DFT results

## Pca2_1 ZrO2:(Y,Gd) with 3.12% Y and 3.12% Gd on the cation sublattice and 1.56% charge-compensating V_O on the O sublattice, stress-free, one quasi-random Zr30YGdO63 cell, uniform polarization reversal with oxygen crossing the cation planes, through Pbcm
r2SCAN+rVV10 results
mean anion displacement between the two polarization states, relative to the cations: 0.717 Å
average dynamical charge per anion along the switching path: -2.01 e

## polar orthorhombic (Pca21) HfO2 with Sc on 3.12% of the cation sites and P on 3.12% of the cation sites, stress-free, one quasi-random Hf30ScPO64 cell, uniform polarization reversal with oxygen crossing the cation planes, through Pbcm
r2SCAN+rVV10 results
mean anion displacement between the two polarization states, relative to the cations: 0.746 Å
average dynamical charge per anion along the switching path: -2.06 e